TmLiCs2Br6 (space group Fm-3m) / r2SCAN+rVV10 / electron density of states mass: 3.0 m_e / effective density of conduction states at 300 K: 1.3e+20 per cm³ / distance to the next conduction band: 0.00 eV / hole mass: 1.6 m_e / hole density of states mass: 6.2 m_e / effective density of valence states at 300 K: 3.9e+20 per cm³